Ru3Pd3Al5Ga [Cmm2] was studied in r2SCAN, where its mean interatomic distance between aluminum and its 14 nearest neighbouring atoms equals 2.784 Å.
TiAl3Co2Cu4 [Amm2] was studied in r2SCAN, where its mean interatomic distance between aluminum and its 14 nearest neighbouring atoms equals 2.681 Å.